DFT results

Q: What does rev-vdW-DF2 give for the reaction BH3* + F* → BH2* + HF* on Mo(110) precovered with 10.7 F per nm² (in-plane cell area 1.12 nm²) (remark: this method missed its lab check on clean surfaces' barriers; the layer rearranges into a higher form than its reference, and a lower one may exist; an adsorbed state may be short-lived; the layer has a lower arrangement that the search missed)?
A: The reverse activation barrier from the separately adsorbed products is 0.87 eV.